First-principles data

| Formula | System | Theory | Remark | Defect-induced band shift relative to the Fermi level in cation plane 1 [eV] | Defect-induced band shift relative to the Fermi level in cation plane 2 [eV] | Defect-induced band shift relative to the Fermi level in cation plane 3 [eV] | Defect-induced band shift relative to the Fermi level in cation plane 4 [eV] | Defect-induced band shift relative to the Fermi level in cation plane 5 [eV] | Defect-induced band shift relative to the Fermi level in cation plane 6 [eV] |
|---|---|---|---|---|---|---|---|---|---|
| shorted metal-ferroelectric-metal structure of Pca2_1 Hf0.5Zr0.5O2(111) with Ru(0001) as top and bottom electrodes | 6 cation planes thick, ordered alloy, hcp Ru strained to fit the film, abrupt single-domain model, polarization counted from cubic fluorite, polarized from bottom to top, with one added H atom in the top electrode, one per 45 Å², neutral cell, planes counted from the interface that the polarization points away from | r2SCAN+rVV10 | not checked against measurements | 0.00 | 0.01 | 0.01 | 0.01 | 0.01 | 0.00 |